Relaxed structures from a DFT study of atomic Cl adsorbed on Si-terminated tetragonal WSi2(112) precovered with 12.1 F per nm²

They can include metastable forms and reference structures, such as a clean host or a free molecule. Learned potentials proposed many of the starting structures, and made any amorphous part.

A slab (F15Si60W24), relaxed in rev-vdW-DF2 with the first 48 atoms held:
99
Lattice="12.8777 0 0 -3.2607 9.6582 0 0 0 25" pbc="T T F"
Si 3.079 3.092 6
Si 9.518 3.092 6
Si -0.154 6.311 6
Si 6.285 6.311 6
Si 3.051 9.531 6
Si 9.49 9.531 6
Si 5.51 2.3 6.67
Si 11.949 2.3 6.67
Si 2.276 5.519 6.67
Si 8.715 5.519 6.67
Si -0.957 8.739 6.67
Si 5.482 8.739 6.67
W 1.479 1.485 7.322
W 7.918 1.485 7.322
W 4.685 4.705 7.322
W 11.124 4.705 7.322
W 1.451 7.924 7.322
W 7.89 7.924 7.322
Si 3.887 0.671 7.973
Si 10.326 0.671 7.973
Si 0.654 3.89 7.973
Si 7.093 3.89 7.973
Si 3.86 7.109 7.973
Si 10.299 7.109 7.973
Si 3.085 3.098 8.643
Si 9.524 3.098 8.643
Si -0.148 6.317 8.643
Si 6.29 6.317 8.643
Si 3.057 9.537 8.643
Si 9.496 9.537 8.643
W 5.493 2.283 9.294
W 11.932 2.283 9.294
W 2.26 5.503 9.294
W 8.699 5.503 9.294
W -0.973 8.722 9.294
W 5.465 8.722 9.294
Si 1.462 1.468 9.946
Si 7.901 1.468 9.946
Si 4.668 4.688 9.946
Si 11.107 4.688 9.946
Si 1.435 7.907 9.946
Si 7.874 7.907 9.946
Si 3.893 0.676 10.616
Si 10.332 0.676 10.616
Si 0.66 3.896 10.616
Si 7.099 3.896 10.616
Si 3.866 7.115 10.616
Si 10.304 7.115 10.616
W 3.048 3.084 11.196
W -0.176 6.305 11.194
W 6.282 6.299 11.216
W 3.037 9.506 11.208
W 9.483 9.52 11.231
W 9.537 3.102 11.303
Si 11.95 2.307 11.907
Si 8.723 5.51 11.892
Si 5.504 2.29 11.963
Si 2.274 5.541 11.991
Si -0.951 8.735 12.027
Si 5.467 8.737 11.985
Si 11.15 4.728 12.647
Si 7.872 1.419 12.737
Si 1.48 1.456 12.807
Si 4.654 4.65 12.75
Si 1.423 7.917 12.809
Si 7.83 7.909 12.764
W 7.168 3.922 13.143
W 10.397 0.73 13.162
W 3.957 0.773 13.196
W 0.674 3.958 13.176
W 10.296 7.118 13.192
W 3.931 7.162 13.219
Si 6.235 6.242 13.744
Si 3.045 3.14 13.762
Si -0.227 6.388 13.765
Si 3.041 9.52 13.786
Si 9.512 9.49 13.781
Si 9.37 2.918 13.968
Si -0.599 2.202 14.519
Si 8.576 5.743 14.484
F 6.262 2.953 15.06
F 2.966 5.991 15.108
F 6.184 9.453 15.1
Si 4.968 1.89 15.333
Si 1.553 5.069 15.327
Si 5.094 8.187 15.332
F 10.009 3.55 15.357
Si -2.177 7.758 15.658
F -0.95 8.802 15.838
F -0.585 2.026 16.114
F 8.383 5.684 16.075
F 0.725 6.248 16.093
F 6.011 7.194 16.224
F 4.089 2.86 16.27
F 5.557 0.905 16.445
F 9.463 8.516 16.377
F 4.144 8.764 16.475
F 1.875 4.128 16.569
F -1.865 6.553 16.656

A slab (F15Si60W24), relaxed in rev-vdW-DF2 with the first 48 atoms held:
99
Lattice="12.8777 0 0 -3.2607 9.6582 0 0 0 25" pbc="T T F"
Si 3.079 3.092 6
Si 9.518 3.092 6
Si -0.154 6.311 6
Si 6.285 6.311 6
Si 3.051 9.531 6
Si 9.49 9.531 6
Si 5.51 2.3 6.67
Si 11.949 2.3 6.67
Si 2.276 5.519 6.67
Si 8.715 5.519 6.67
Si -0.957 8.739 6.67
Si 5.482 8.739 6.67
W 1.479 1.485 7.322
W 7.918 1.485 7.322
W 4.685 4.705 7.322
W 11.124 4.705 7.322
W 1.451 7.924 7.322
W 7.89 7.924 7.322
Si 3.887 0.671 7.973
Si 10.326 0.671 7.973
Si 0.654 3.89 7.973
Si 7.093 3.89 7.973
Si 3.86 7.109 7.973
Si 10.299 7.109 7.973
Si 3.085 3.098 8.643
Si 9.524 3.098 8.643
Si -0.148 6.317 8.643
Si 6.29 6.317 8.643
Si 3.057 9.537 8.643
Si 9.496 9.537 8.643
W 5.493 2.283 9.294
W 11.932 2.283 9.294
W 2.26 5.503 9.294
W 8.699 5.503 9.294
W -0.973 8.722 9.294
W 5.465 8.722 9.294
Si 1.462 1.468 9.946
Si 7.901 1.468 9.946
Si 4.668 4.688 9.946
Si 11.107 4.688 9.946
Si 1.435 7.907 9.946
Si 7.874 7.907 9.946
Si 3.893 0.676 10.616
Si 10.332 0.676 10.616
Si 0.66 3.896 10.616
Si 7.099 3.896 10.616
Si 3.866 7.115 10.616
Si 10.304 7.115 10.616
W 3.065 3.066 11.209
W -0.176 6.289 11.198
W 6.276 6.301 11.218
W 9.469 9.523 11.217
W 9.533 3.108 11.298
W 3.049 9.544 11.298
Si 11.939 2.302 11.906
Si 8.723 5.519 11.897
Si 5.489 2.302 11.997
Si 2.279 5.502 11.986
Si -0.977 8.723 11.963
Si 5.462 8.719 12.018
Si 7.94 1.509 12.543
Si 11.154 4.731 12.647
Si 1.32 7.789 12.74
Si 1.443 1.442 12.774
Si 4.649 4.657 12.764
Si 7.826 7.905 12.772
W 7.177 3.947 13.147
W 3.902 0.706 13.201
W 10.371 0.733 13.16
W 0.678 3.908 13.169
W 10.314 7.14 13.173
W 3.912 7.15 13.247
Si 6.266 6.259 13.745
Si 3.076 3.118 13.754
Si -0.187 6.27 13.819
Si 2.815 9.281 13.826
Si 9.46 9.494 13.76
Si 9.339 2.904 13.99
Si -0.604 2.184 14.517
Si 8.642 5.802 14.512
Si 5.164 1.852 15.017
F 6.683 0.884 15.142
F 6.104 3.235 15.101
F -0.425 9.295 15.09
F 2.784 6.03 15.157
F 6.052 9.421 15.151
Si -1.665 8.152 15.347
F 9.984 3.532 15.379
Si 1.678 4.758 15.371
Si 5.083 8.073 15.385
F -0.601 2.041 16.116
F 8.494 5.771 16.11
F 2.601 3.765 16.278
F 6.072 7.144 16.264
F -2.67 9.047 16.259
F 4.691 1.718 16.523
F 0.732 5.337 16.519
F -1.01 7.253 16.493
F 4.063 8.511 16.54

A slab (F15Si60W24), relaxed in rev-vdW-DF2 with the first 48 atoms held:
99
Lattice="12.8777 0 0 -3.2607 9.6582 0 0 0 25" pbc="T T F"
Si 3.079 3.092 6
Si 9.518 3.092 6
Si -0.154 6.311 6
Si 6.285 6.311 6
Si 3.051 9.531 6
Si 9.49 9.531 6
Si 5.51 2.3 6.67
Si 11.949 2.3 6.67
Si 2.276 5.519 6.67
Si 8.715 5.519 6.67
Si -0.957 8.739 6.67
Si 5.482 8.739 6.67
W 1.479 1.485 7.322
W 7.918 1.485 7.322
W 4.685 4.705 7.322
W 11.124 4.705 7.322
W 1.451 7.924 7.322
W 7.89 7.924 7.322
Si 3.887 0.671 7.973
Si 10.326 0.671 7.973
Si 0.654 3.89 7.973
Si 7.093 3.89 7.973
Si 3.86 7.109 7.973
Si 10.299 7.109 7.973
Si 3.085 3.098 8.643
Si 9.524 3.098 8.643
Si -0.148 6.317 8.643
Si 6.29 6.317 8.643
Si 3.057 9.537 8.643
Si 9.496 9.537 8.643
W 5.493 2.283 9.294
W 11.932 2.283 9.294
W 2.26 5.503 9.294
W 8.699 5.503 9.294
W -0.973 8.722 9.294
W 5.465 8.722 9.294
Si 1.462 1.468 9.946
Si 7.901 1.468 9.946
Si 4.668 4.688 9.946
Si 11.107 4.688 9.946
Si 1.435 7.907 9.946
Si 7.874 7.907 9.946
Si 3.893 0.676 10.616
Si 10.332 0.676 10.616
Si 0.66 3.896 10.616
Si 7.099 3.896 10.616
Si 3.866 7.115 10.616
Si 10.304 7.115 10.616
W 3.061 3.089 11.19
W 9.507 3.083 11.232
W -0.158 6.302 11.223
W 6.273 6.3 11.228
W 3.036 9.504 11.199
W 9.502 9.54 11.299
Si 5.508 2.296 11.95
Si 8.71 5.511 11.87
Si -0.966 8.764 11.911
Si 11.946 2.276 12.033
Si 2.276 5.504 11.993
Si 5.455 8.737 11.992
Si 1.542 1.541 12.579
Si 1.452 7.879 12.742
Si 7.814 7.876 12.676
Si 7.871 1.431 12.778
Si 4.628 4.651 12.773
Si 11.09 4.669 12.752
W 7.123 3.917 13.148
W 10.309 7.137 13.127
W 3.941 0.703 13.159
W 10.389 0.711 13.243
W 0.7 3.96 13.217
W 3.923 7.155 13.228
Si 3.069 3.069 13.784
Si 9.411 3.084 13.772
Si 6.275 6.209 13.771
Si -0.232 6.28 13.767
Si 3.071 9.522 13.769
Si 9.349 9.296 13.949
Si 8.767 5.638 14.482
Si -0.595 8.627 14.51
F 0.687 0.489 15.02
F 6.135 2.967 15.002
F 2.963 6.077 15.148
F -0.309 2.918 15.161
F 5.999 9.472 15.164
Si 4.983 1.716 15.287
Si 11.255 1.905 15.388
Si 1.648 5.057 15.366
Si 5.076 8.084 15.36
F 8.683 5.513 16.081
F -0.661 8.522 16.109
F 10.276 2.945 16.178
F 0.69 6.038 16.236
F 6.185 7.189 16.156
F 5.881 0.818 16.283
F 4.067 2.441 16.385
F 2.109 4.07 16.527
F 11.618 0.952 16.615
F 4.098 8.397 16.574

A slab (F15Si60W24), relaxed in rev-vdW-DF2 with the first 48 atoms held:
99
Lattice="12.8777 0 0 -3.2607 9.6582 0 0 0 25" pbc="T T F"
Si 3.079 3.092 6
Si 9.518 3.092 6
Si -0.154 6.311 6
Si 6.285 6.311 6
Si 3.051 9.531 6
Si 9.49 9.531 6
Si 5.51 2.3 6.67
Si 11.949 2.3 6.67
Si 2.276 5.519 6.67
Si 8.715 5.519 6.67
Si -0.957 8.739 6.67
Si 5.482 8.739 6.67
W 1.479 1.485 7.322
W 7.918 1.485 7.322
W 4.685 4.705 7.322
W 11.124 4.705 7.322
W 1.451 7.924 7.322
W 7.89 7.924 7.322
Si 3.887 0.671 7.973
Si 10.326 0.671 7.973
Si 0.654 3.89 7.973
Si 7.093 3.89 7.973
Si 3.86 7.109 7.973
Si 10.299 7.109 7.973
Si 3.085 3.098 8.643
Si 9.524 3.098 8.643
Si -0.148 6.317 8.643
Si 6.29 6.317 8.643
Si 3.057 9.537 8.643
Si 9.496 9.537 8.643
W 5.493 2.283 9.294
W 11.932 2.283 9.294
W 2.26 5.503 9.294
W 8.699 5.503 9.294
W -0.973 8.722 9.294
W 5.465 8.722 9.294
Si 1.462 1.468 9.946
Si 7.901 1.468 9.946
Si 4.668 4.688 9.946
Si 11.107 4.688 9.946
Si 1.435 7.907 9.946
Si 7.874 7.907 9.946
Si 3.893 0.676 10.616
Si 10.332 0.676 10.616
Si 0.66 3.896 10.616
Si 7.099 3.896 10.616
Si 3.866 7.115 10.616
Si 10.304 7.115 10.616
W 3.072 3.086 11.214
W 6.273 6.296 11.244
W 3.036 9.514 11.239
W 9.481 9.515 11.234
W 9.518 3.093 11.3
W -0.148 6.323 11.297
Si 2.26 5.523 11.884
Si 5.481 8.718 11.883
Si 11.963 2.243 12.037
Si 5.472 2.288 11.994
Si 8.679 5.488 12.041
Si -1.018 8.738 11.968
Si 1.496 1.52 12.539
Si 11.139 4.722 12.534
Si 1.455 7.936 12.635
Si 7.878 7.878 12.628
Si 7.798 1.38 12.669
Si 4.635 4.652 12.78
W 0.715 3.946 13.134
W 3.855 7.119 13.12
W 3.886 0.681 13.199
W 10.352 0.673 13.213
W 10.346 7.166 13.209
W 7.101 3.917 13.258
Si 9.243 2.854 13.825
Si 3.043 3.016 13.769
Si 6.151 6.337 13.8
Si 2.992 9.426 13.839
Si -0.342 6.086 13.975
Si 2.59 5.362 14.489
Si 5.386 8.933 14.53
Si 9.002 9.006 14.457
Si -1.012 8.932 14.612
F 0.688 0.456 15.011
F -0.092 2.897 15.025
Si 11.369 1.984 15.052
F 5.985 2.795 15.146
F 10.452 3.519 15.136
F 9.369 5.979 15.168
F 0.413 6.702 15.316
Si 4.81 1.588 15.393
Si 7.982 5.083 15.407
F 8.598 8.519 15.94
F 2.664 5.241 16.088
F 5.299 8.801 16.127
F -0.88 8.752 16.203
F 7.063 6.104 16.261
F 5.607 0.631 16.419
F 3.82 2.358 16.407
F 11.32 1.63 16.596
F 8.37 4.046 16.564

A slab (ClF15Si60W24), relaxed in rev-vdW-DF2 with the first 48 atoms held:
100
Lattice="12.8777 0 0 -3.2607 9.6582 0 0 0 25" pbc="T T F"
Si 3.079 3.092 6
Si 9.518 3.092 6
Si -0.154 6.311 6
Si 6.285 6.311 6
Si 3.051 9.531 6
Si 9.49 9.531 6
Si 5.51 2.3 6.67
Si 11.949 2.3 6.67
Si 2.276 5.519 6.67
Si 8.715 5.519 6.67
Si -0.957 8.739 6.67
Si 5.482 8.739 6.67
W 1.479 1.485 7.322
W 7.918 1.485 7.322
W 4.685 4.705 7.322
W 11.124 4.705 7.322
W 1.451 7.924 7.322
W 7.89 7.924 7.322
Si 3.887 0.671 7.973
Si 10.326 0.671 7.973
Si 0.654 3.89 7.973
Si 7.093 3.89 7.973
Si 3.86 7.109 7.973
Si 10.299 7.109 7.973
Si 3.085 3.098 8.643
Si 9.524 3.098 8.643
Si -0.148 6.317 8.643
Si 6.29 6.317 8.643
Si 3.057 9.537 8.643
Si 9.496 9.537 8.643
W 5.493 2.283 9.294
W 11.932 2.283 9.294
W 2.26 5.503 9.294
W 8.699 5.503 9.294
W -0.973 8.722 9.294
W 5.465 8.722 9.294
Si 1.462 1.468 9.946
Si 7.901 1.468 9.946
Si 4.668 4.688 9.946
Si 11.107 4.688 9.946
Si 1.435 7.907 9.946
Si 7.874 7.907 9.946
Si 3.893 0.676 10.616
Si 10.332 0.676 10.616
Si 0.66 3.896 10.616
Si 7.099 3.896 10.616
Si 3.866 7.115 10.616
Si 10.304 7.115 10.616
W 3.066 3.073 11.198
W 9.511 3.083 11.224
W -0.174 6.298 11.202
W 6.27 6.296 11.201
W 3.033 9.516 11.2
W 9.472 9.528 11.233
Si 11.955 2.315 11.882
Si 5.501 2.294 11.985
Si 2.281 5.53 11.974
Si 8.714 5.513 11.993
Si -0.958 8.727 11.994
Si 5.478 8.731 11.963
Si 7.872 1.461 12.731
Si 4.647 4.663 12.746
Si 7.856 7.907 12.744
Si 1.474 1.466 12.761
Si 11.107 4.711 12.776
Si 1.429 7.888 12.762
W 10.366 0.732 13.14
W 3.948 0.726 13.212
W 0.688 3.927 13.158
W 7.169 3.938 13.215
W 3.946 7.162 13.215
W 10.351 7.182 13.22
Si 6.3 6.243 13.726
Si 3.059 9.482 13.741
Si 9.542 3.036 13.754
Si 3.087 3.097 13.758
Si -0.14 6.325 13.77
Si 9.42 9.547 13.773
Si -0.781 2.364 14.517
F 9.266 0.025 15.055
F 5.998 3.104 15.104
F 2.868 6.112 15.066
F -0.254 9.299 15.141
F 9.211 6.244 15.181
Si 5.104 1.701 15.321
Si 1.692 4.903 15.318
Si 5.23 8.195 15.269
Si 8.304 4.853 15.367
Si -1.58 8.294 15.358
F 6.508 7.528 16.016
F 6.255 0.892 16.131
F 9.383 3.966 16.199
F -2.535 9.302 16.206
F 2.506 3.957 16.335
F 0.747 5.641 16.384
F 4.114 1.991 16.534
F 7.268 5.138 16.544
F -1.149 7.323 16.545
F 4.254 8.345 16.517
Cl 11.953 2.249 16.567

A slab (ClF15Si60W24), relaxed in rev-vdW-DF2 with the first 48 atoms held:
100
Lattice="12.8777 0 0 -3.2607 9.6582 0 0 0 25" pbc="T T F"
Si 3.079 3.092 6
Si 9.518 3.092 6
Si -0.154 6.311 6
Si 6.285 6.311 6
Si 3.051 9.531 6
Si 9.49 9.531 6
Si 5.51 2.3 6.67
Si 11.949 2.3 6.67
Si 2.276 5.519 6.67
Si 8.715 5.519 6.67
Si -0.957 8.739 6.67
Si 5.482 8.739 6.67
W 1.479 1.485 7.322
W 7.918 1.485 7.322
W 4.685 4.705 7.322
W 11.124 4.705 7.322
W 1.451 7.924 7.322
W 7.89 7.924 7.322
Si 3.887 0.671 7.973
Si 10.326 0.671 7.973
Si 0.654 3.89 7.973
Si 7.093 3.89 7.973
Si 3.86 7.109 7.973
Si 10.299 7.109 7.973
Si 3.085 3.098 8.643
Si 9.524 3.098 8.643
Si -0.148 6.317 8.643
Si 6.29 6.317 8.643
Si 3.057 9.537 8.643
Si 9.496 9.537 8.643
W 5.493 2.283 9.294
W 11.932 2.283 9.294
W 2.26 5.503 9.294
W 8.699 5.503 9.294
W -0.973 8.722 9.294
W 5.465 8.722 9.294
Si 1.462 1.468 9.946
Si 7.901 1.468 9.946
Si 4.668 4.688 9.946
Si 11.107 4.688 9.946
Si 1.435 7.907 9.946
Si 7.874 7.907 9.946
Si 3.893 0.676 10.616
Si 10.332 0.676 10.616
Si 0.66 3.896 10.616
Si 7.099 3.896 10.616
Si 3.866 7.115 10.616
Si 10.304 7.115 10.616
W 3.068 3.075 11.226
W -0.163 6.31 11.232
W 6.265 6.285 11.212
W 3.037 9.518 11.231
W 9.513 3.09 11.257
W 9.485 9.529 11.264
Si 11.894 2.318 11.915
Si -0.964 8.719 11.884
Si 5.508 2.254 12.019
Si 2.279 5.498 12.008
Si 8.727 5.492 11.998
Si 5.417 8.718 12.038
Si 7.911 1.476 12.505
Si 11.132 4.735 12.599
Si 1.437 7.895 12.558
Si 1.454 1.47 12.745
Si 4.668 4.688 12.739
Si 7.839 7.899 12.713
W 10.339 7.183 13.145
W 3.874 0.677 13.178
W 10.366 0.732 13.17
W 0.658 3.907 13.191
W 7.192 3.927 13.225
W 3.877 7.183 13.29
Si 6.291 6.273 13.735
Si 3.08 3.14 13.777
Si -0.256 6.26 13.796
Si 9.45 9.5 13.815
Si 9.038 2.478 14.34
Si -0.697 2.23 14.512
Si 2.338 8.902 14.521
Si -1.07 9.02 14.538
Si 5.008 1.804 15.057
F 6.031 3.141 15.066
Si 8.573 5.023 15.073
F 9.311 6.536 15.072
F 6.264 9.303 15.104
F 2.815 5.899 15.21
F 6.425 0.747 15.334
F 10.049 4.261 15.33
Si 1.552 4.794 15.411
Si 5.175 8.056 15.401
F 8.697 2.144 15.886
F 1.786 8.359 15.934
F 12.079 2.13 16.118
F 6.133 7.013 16.203
F 0.561 5.634 16.374
F 2.199 3.773 16.474
F 7.935 4.996 16.525
F 4.479 1.869 16.552
Cl -1.294 8.882 16.584
F 4.386 8.64 16.659

A slab (ClF15Si60W24), relaxed in rev-vdW-DF2 with the first 48 atoms held:
100
Lattice="12.8777 0 0 -3.2607 9.6582 0 0 0 25" pbc="T T F"
Si 3.079 3.092 6
Si 9.518 3.092 6
Si -0.154 6.311 6
Si 6.285 6.311 6
Si 3.051 9.531 6
Si 9.49 9.531 6
Si 5.51 2.3 6.67
Si 11.949 2.3 6.67
Si 2.276 5.519 6.67
Si 8.715 5.519 6.67
Si -0.957 8.739 6.67
Si 5.482 8.739 6.67
W 1.479 1.485 7.322
W 7.918 1.485 7.322
W 4.685 4.705 7.322
W 11.124 4.705 7.322
W 1.451 7.924 7.322
W 7.89 7.924 7.322
Si 3.887 0.671 7.973
Si 10.326 0.671 7.973
Si 0.654 3.89 7.973
Si 7.093 3.89 7.973
Si 3.86 7.109 7.973
Si 10.299 7.109 7.973
Si 3.085 3.098 8.643
Si 9.524 3.098 8.643
Si -0.148 6.317 8.643
Si 6.29 6.317 8.643
Si 3.057 9.537 8.643
Si 9.496 9.537 8.643
W 5.493 2.283 9.294
W 11.932 2.283 9.294
W 2.26 5.503 9.294
W 8.699 5.503 9.294
W -0.973 8.722 9.294
W 5.465 8.722 9.294
Si 1.462 1.468 9.946
Si 7.901 1.468 9.946
Si 4.668 4.688 9.946
Si 11.107 4.688 9.946
Si 1.435 7.907 9.946
Si 7.874 7.907 9.946
Si 3.893 0.676 10.616
Si 10.332 0.676 10.616
Si 0.66 3.896 10.616
Si 7.099 3.896 10.616
Si 3.866 7.115 10.616
Si 10.304 7.115 10.616
W 3.07 3.067 11.21
W 9.517 3.096 11.237
W -0.173 6.29 11.193
W 6.28 6.3 11.217
W 9.46 9.523 11.232
W 3.051 9.543 11.296
Si 11.902 2.32 11.928
Si 8.729 5.492 11.935
Si 5.498 2.29 11.997
Si 2.279 5.504 11.982
Si -0.977 8.716 11.965
Si 5.467 8.723 12.019
Si 7.96 1.525 12.55
Si 11.178 4.737 12.576
Si 1.441 1.448 12.749
Si 1.32 7.783 12.749
Si 7.847 7.915 12.743
Si 4.643 4.649 12.762
W 3.892 0.7 13.195
W 10.354 0.764 13.184
W 0.68 3.906 13.163
W 7.197 3.934 13.184
W 3.919 7.148 13.242
W 10.315 7.133 13.175
Si 6.267 6.202 13.74
Si 3.071 3.105 13.753
Si -0.187 6.258 13.814
Si 2.815 9.278 13.825
Si 9.459 9.496 13.77
Si 9.132 2.697 14.402
Si -0.617 2.175 14.533
Si 8.956 5.518 14.593
Si 5.12 1.825 15.032
F 6.07 3.196 15.101
F 10.108 4.115 15.092
F -0.453 9.291 15.094
F 6.14 9.351 15.139
F 6.619 0.805 15.164
F 2.792 6.031 15.152
Si 1.693 4.755 15.364
Si 5.123 8.042 15.371
Si -1.665 8.119 15.352
F 8.695 2.266 15.9
F 8.53 5.772 16.122
F 6.107 7.062 16.205
F 2.623 3.763 16.266
F -2.679 8.957 16.302
F 4.647 1.696 16.537
F 0.753 5.32 16.524
F -0.963 7.218 16.472
Cl 12.161 2.1 16.591
F 4.148 8.493 16.555

A slab (F15Si60W24), relaxed in rev-vdW-DF2 with the first 48 atoms held:
99
Lattice="12.8777 0 0 -3.2607 9.6582 0 0 0 25" pbc="T T F"
Si 3.079 3.092 6
Si 9.518 3.092 6
Si -0.154 6.311 6
Si 6.285 6.311 6
Si 3.051 9.531 6
Si 9.49 9.531 6
Si 5.51 2.3 6.67
Si 11.949 2.3 6.67
Si 2.276 5.519 6.67
Si 8.715 5.519 6.67
Si -0.957 8.739 6.67
Si 5.482 8.739 6.67
W 1.479 1.485 7.322
W 7.918 1.485 7.322
W 4.685 4.705 7.322
W 11.124 4.705 7.322
W 1.451 7.924 7.322
W 7.89 7.924 7.322
Si 3.887 0.671 7.973
Si 10.326 0.671 7.973
Si 0.654 3.89 7.973
Si 7.093 3.89 7.973
Si 3.86 7.109 7.973
Si 10.299 7.109 7.973
Si 3.085 3.098 8.643
Si 9.524 3.098 8.643
Si -0.148 6.317 8.643
Si 6.29 6.317 8.643
Si 3.057 9.537 8.643
Si 9.496 9.537 8.643
W 5.493 2.283 9.294
W 11.932 2.283 9.294
W 2.26 5.503 9.294
W 8.699 5.503 9.294
W -0.973 8.722 9.294
W 5.465 8.722 9.294
Si 1.462 1.468 9.946
Si 7.901 1.468 9.946
Si 4.668 4.688 9.946
Si 11.107 4.688 9.946
Si 1.435 7.907 9.946
Si 7.874 7.907 9.946
Si 3.893 0.676 10.616
Si 10.332 0.676 10.616
Si 0.66 3.896 10.616
Si 7.099 3.896 10.616
Si 3.866 7.115 10.616
Si 10.304 7.115 10.616
W 3.068 3.07 11.23
W -0.169 6.309 11.223
W 6.266 6.283 11.211
W 3.033 9.521 11.23
W 9.512 3.091 11.258
W 9.488 9.528 11.266
Si 11.892 2.319 11.912
Si -0.956 8.711 11.858
Si 5.506 2.263 11.998
Si 2.283 5.498 12.007
Si 8.729 5.488 11.99
Si 5.416 8.715 12.035
Si 7.904 1.473 12.503
Si 11.141 4.743 12.616
Si 1.427 7.883 12.582
Si 1.451 1.481 12.724
Si 7.839 7.897 12.708
Si 4.668 4.694 12.751
W 3.893 0.683 13.2
W 10.363 0.733 13.168
W 0.659 3.902 13.188
W 7.192 3.928 13.225
W 10.343 7.181 13.163
W 3.88 7.184 13.293
Si 6.3 6.281 13.734
Si 3.084 3.153 13.781
Si -0.192 6.286 13.789
Si 9.42 9.511 13.835
Si 9.033 2.475 14.331
Si -1.107 9.011 14.335
Si -0.723 2.254 14.51
Si 2.344 8.887 14.537
Si 5.043 1.817 15.078
F 6.045 3.162 15.084
Si 8.568 5.016 15.078
F 9.29 6.539 15.076
F 6.25 9.297 15.112
F 10.051 4.279 15.344
F 2.783 5.881 15.252
F 6.431 0.765 15.374
Si 1.525 4.775 15.427
Si 5.176 8.041 15.409
F 8.706 2.15 15.883
F 1.746 8.385 15.949
F 12.041 2.159 16.116
F 6.136 7.01 16.221
F 0.52 5.593 16.395
F 2.162 3.737 16.481
F 7.926 4.986 16.529
F 4.472 1.885 16.558
F 4.369 8.616 16.662
